According to RPBE//r²SCAN+rVV10, the etch step *NbCl3 + *Cl → NbCl4(g) (the Nb is an adatom, and takes Cl from the terrace) on Nb(110) with a terrace Cl coverage of 3.3 nm⁻² (1.23 nm² cell) (remark: not checked against measurements; a higher saddle may lie on the way; the open-shell product is less sure; the saddle may be that of another motion) has an overall barrier (largest rise from any state to a later one, desorption included) of 3.07 eV.
At the RPBE on rescaled rev-vdW-DF2 geometries level, near-surface outward diffusion of atomic P in the Si-terminated NbSi<sub>2</sub>(10-12) slab (1.0 P atoms/nm², from its most stable site up to 2.15 Å deep to that on the surface) (remark: not checked against measurements; a host atom moved far off its site; metastable, as a structure with a displaced host atom lies over 1 eV lower; the saddle leads to a state with a displaced host atom) shows an overall barrier (without zero-point energy) of 0.01 eV.
According to r²SCAN+rVV10, the ligand transfer F* + SiBr4 → Br* + SiFBr3, which hands Br to a top Al atom (originally bonded to 4 F and 2 O) on amorphous-phase AlOF (1.39 nm² cell) (remark: this method missed its lab check on barriers; a lower path may exist; includes a rearrangement after desorption; one site of one small amorphous model; the barrier may be largely the molecule's release from another site; the starting site has a lower form) has an overall barrier (largest rise from any state to a later one, desorption included) of 1.34 eV.
According to RPBE//r²SCAN+rVV10, the etch step *Al + *OH + HF(g) → *Al-F + H2O(g) (HF turning OH into H2O; once the site has reacted with 1 HF) on bare α-Al2O3(1-102) (1.22 nm² cell) (remark: not checked against measurements; a better way to the gas may need less; a lower path may exist) has an overall barrier (largest rise from any state to a later one, desorption included) of 1.86 eV.
According to rev-vdW-DF2, outward hopping of atomic N at the Mo(111) facet (the most weakly bound atom of an adsorbed layer of 9.7 N atoms/nm² (5 per cell), with the others left on the surface, from its most stable site 2.15 to 4.3 Å deep to that up to 2.15 Å deep) (remark: not checked against measurements; the layer reconstructs the surface, and other reconstructions may be lower; a whole plane shifted sideways, so it may depend on the slab's size; the saddle leads to a state with another adatom moved) has an overall barrier (without zero-point energy) of 0.97 eV, a zero-point correction to the barrier of -0.03 eV and a rate prefactor (300 °C) of 7.6e+12 s⁻¹.
At the r²SCAN+rVV10 on rescaled rev-vdW-DF2 geometries level, outward diffusion of Cl at the Cu(100) surface (1.7 Cl atoms/nm², from its most stable site 2.15 to 4.3 Å deep to that on the surface) (remark: not checked against measurements; metastable, as a structure with a displaced host atom lies over 1 eV lower; a lower route may have been missed; the saddle leads to a state with a displaced host atom) shows an overall barrier (without zero-point energy) of 0.10 eV.
According to RPBE on rescaled rev-vdW-DF2 geometries, outward diffusion of N at the Al-terminated NiAl(100) surface (1.5 N atoms/nm², from its most stable site 2.15 to 4.3 Å deep to that up to 2.15 Å deep) (remark: not checked against measurements; run without spin, though it may be magnetic) has an overall barrier (without zero-point energy) of 0.31 eV.
According to r²SCAN+rVV10, the ligand transfer F* + MoO2Cl2 → Cl* + MoO2FCl, which hands Cl to a top Zn atom (originally bonded to 4 F and 1 O) on fluorinated wurtzite ZnO(10-10), with 11.9 F per nm² (1.34 nm² cell) (remark: this method missed its lab check on barriers; a lower path may exist; a more strongly bound state lies off this path; includes a rearrangement after desorption; other bonds change too; the surface is metastable, as it has a lower form) has an overall barrier (largest rise from any state to a later one, desorption included) of 0.47 eV.